We ran r2SCAN+rVV10 on amorphous Ge22Te78 (at.%) (remark: a learned potential made the glass; this method failed its lab check; its conductivities tend to be low) and found that its thermal conductivity at 600 K from Allen-Feldman theory is 0.129 W m⁻¹ K⁻¹.
We ran r2SCAN+rVV10 on amorphous La2O3–ZrO2–MgO–HfO2 (19 mol% La2O3, 34.5 mol% ZrO2, 25 mol% MgO, 21.4 mol% HfO2) (remark: a learned potential made the glass) and found that its site-averaged Hf Born charge is 4.78 e, its site-averaged La Born charge is 4.16 e, its site-averaged Mg Born charge is 2.07 e, its site-averaged O Born charge is -2.48 e and its site-averaged Zr Born charge is 4.86 e.